[one-shot HSE06 on r2SCAN+rVV10 orbitals and geometries] slab model of the orthorhombic Pca21 Hf0.5Zr0.5O2 (100) surface (free-standing, 2 cation layers), polar axis c, Hf and Zr in alternate planes, with 2 × (O replaced by 2 F) on each face per 26 Å² cell (remark: not checked against measurements; rough, as the bare film leaves this phase): E(products) − E(reactants) per O replaced by 2 F when the clean slab reacts with HF and liberates H2O = -1.863 eV